Within r²SCAN, CaNiRuGa2 in I-4m2 is found to have an E_f of -0.4 eV/atom.
Within r2SCAN+rVV10, Li2(N2H4)(BH4)2 in P212121 is found to have a ratio of bulk to shear moduli (K/G) of 1.67, a compressional wave velocity of 5.71 km s⁻¹, a shear sound velocity of 3.30 km s⁻¹, a Debye velocity of 3.66 km s⁻¹, a Debye temperature θ_D of 547 K and an amorphous limit of the lattice thermal conductivity of 1.7 W/(m K).
Within HSE06, Rb2Gd2TeS3 in P3m1 is found to have a calculated smallest direct gap of 1.77 eV and a calculated band gap with SOC of 1.55 eV.
MgRhCuAu in F-43m was studied in r²SCAN, where its ε″ (interband, 0.5 eV) equals 19, its ε″ (interband, 0.75 eV) equals 40, its ε″ (interband, 1 eV) equals 39, its ε″ (interband, 1.25 eV) equals 27, its ε″ (interband, 1.5 eV) equals 22 and its ε″ (interband, 2 eV) equals 16.
SmCoGe in Pnma was studied in r²SCAN, where its magnitude of the Ge quadrupole coupling constant equals 13.4 MHz and its highest pure quadrupole resonance frequency of germanium equals 2.18 MHz.
Within r2SCAN+rVV10, La4SnSb2Te in I-4m2 is found to have a DOS at the Fermi level (SOC included) of 0.15 per eV per atom.
Within r2SCAN+U+rVV10, Rb3Mn2I8 in R-3m is found to have a shortest Mn–I bond length of 2.64 angstrom and a shortest Rb–I bond length of 3.49 angstrom.
cubic double perovskite Ba2GdNbO6 was studied in r²SCAN, where its average volume of barium atoms by Bader partitioning equals 23.5 Å³, its average volume of gadolinium atoms by Bader partitioning equals 13.7 Å³, its average volume of niobium atoms by Bader partitioning equals 8.7 Å³ and its average volume of oxygen atoms by Bader partitioning equals 14.2 Å³.
V12MoSi3 in Pmmm was studied in r²SCAN, where its Mo-site V_zz equals 5.48 ×10²¹ V/m², its η_Q(Mo) equals 0.49, its magnitude of the Mo quadrupole coupling constant equals 2.91 MHz and its highest pure quadrupole resonance frequency of molybdenum equals 0.838 MHz.
Y3ScSb4 in Cmmm was studied in r2SCAN+rVV10, where its plasma frequency ω_p equals 2.17 eV, its rms Fermi velocity ⟨v_F²⟩^(1/2) equals 6.54 ×10⁵ m/s, its ρ_0λ product equals 70.6 ×10⁻¹⁶ Ω m², its minimum plasma frequency equals 2.09 eV, its largest intraband plasma frequency equals 2.32 eV and its ρλ along the most favorable axis equals 63.1 ×10⁻¹⁶ Ω m².
BaLa2BeO5 in P21/c was studied in r²SCAN, where its r2SCAN band gap without spin-orbit coupling equals 4.43 eV.
Within r²SCAN, Ga4CO4 in Cmc2_1 is found to have an elastic shear modulus of 59.4 GPa, a modulus of elasticity of 153 GPa, a Poisson's coefficient ν of 0.29, a crystal density of 4.82 g/cm3, a B of 118 GPa and an elastic anisotropy index Aᵁ of 0.41.
RhGa6 in C2/c was studied in r²SCAN, where its unscreened Drude plasma energy equals 5.05 eV, its lowest principal unscreened plasma frequency equals 4.34 eV, its lowest bulk plasmon energy equals 14.92 eV, its −ε′/ε″ (633 nm) equals 0.29, its absorptance averaged over the solar spectrum in the opaque limit equals 30 % and its daylight transmission at 10 nm thickness equals 12 %.
Within HSE06, Na3Tl3OsO8 in C2/m is found to have a calculated smallest direct gap of 0.98 eV.
Within r2SCAN shifted to the HSE06 gap, SrNdH5 in I4_1md (remark: 4f levels left out) is found to have a calculated onset energy in excess of the band gap E_g of 1.69 eV, a direct absorption edge (α = 10 μm⁻¹) of 3.29 eV, a direct-transition absorption coefficient α(589 nm) of 0.0053 per μm and a limiting efficiency of a 0.5-micrometre-thick solar cell based on the direct absorption spectrum of 1.5 %.
Ta2VSe4 in C2/m was studied in r²SCAN, where its magnitude of the spin contribution to the vanadium magnetic moment in the presence of SOC equals 2.18 μ_B.